Task: estimate the r2SCAN + Boltzmann transport with a constant mean free path result for intermetallic LaIr5 in P6/mmm, No. 191 (r2SCAN structure) (remark: this method missed its lab check).
Answer: effective carrier density derived from the magnitude of the averaged Hall coefficient at 295 K 4.02 ×10²² cm⁻³ and Hall mobility at 295 K divided by the mean free path in nm 2.03 cm² V⁻¹ s⁻¹

Q: What does r2SCAN give for Mg on Hf's site in monoclinic HfO2 in P21/c (charge -2)?
A: The off-center displacement of Mg is 0.10 Å.

Q: What does r2SCAN give for an ordered alloy with Pb on 1 of 16 Si sites in Si in Fd-3m (neutral Si15Pb cell of symmetry F-43m, in tension along [111], other stresses relaxed)?
A: The ε_trans along [1-10] at ε_axial = +1% is -0.2 %, the ε_trans along [1-10] at ε_axial = +2.5% is -0.4 %, the ε_trans along [1-10] at ε_axial = +5% is -0.8 %, the ε_trans along [1-10] at ε_axial = +7.5% is -1.1 %, the ε_trans along [1-10] at ε_axial = +10% is -1.3 % and the ε_trans along [1-10] at ε_axial = +12.5% is -1.5 %.

Task: estimate the r2SCAN+rVV10 result for a 2-atom Cu cluster on α-cristobalite SiO2(101) with 4.9 single silanols per nm² (unreacted with the surface) (remark: this method missed its lab check; may include a change of the surface itself).
Answer: energy of the heaped or upright form less the flat-lying form -0.02 eV